Calculated properties

compound, space group, case, theory, remark, result
HfTi₂CN₂, Imm2, -, DFT-PBE, -, density of states within about 0.4 eV of the Fermi level 0.339 states/eV per atom
In₃Ni₂, P3̄m1, "Ga replacing In (6-fold site), on 1 of 18 sublattice sites", DFT-PBE, -, lattice constant a 4.399 Å; lattice constant c 5.383 Å; mean distance from the doped site to its 6 nearest neighbours 2.529 Å; change in volume per atom -1.270 %
Mo₃W₂Nb(010), Amm2, t_film = 6.8 Å, DFT-PBEsol, -, density of states within about 0.2 eV of the Fermi level 0.923 states/eV per atom
Mg2Hg3ZnTe6, Cm, -, DFT (LDA), -, hole mass (harmonic mean over directions) 0.110 m_e
Sn₄PbSeTe₄, I4mm, -, DFT-PBE, without LO-TO splitting, highest zone-center phonon 135 cm⁻¹
Zr₃N₂(0001), R3̄c, t_film = 5.2 Å, DFT-r2SCAN, -, work function 4.56 eV
TaWN2, Imm2, "(100) surface, 5.8 Å film", PET-OMat-S (machine-learned potential), -, surface energy 2.10 J/m²
AgCo, P6̄m2, -, DFT-PBE, doubtful, density of states within about 0.2 eV of the Fermi level 0.983 states/eV per atom